| Crystal | Space group | Theory | HSE06 bandgap deformation potential dE_g/dlnV [eV] | Pressure coefficient of the HSE06 band gap [meV per GPa] |
|---|---|---|---|---|
| Sr2Mg3ZnP4 | No. 164 | HSE06, on LAK's cells | 0.47 | -7.5 |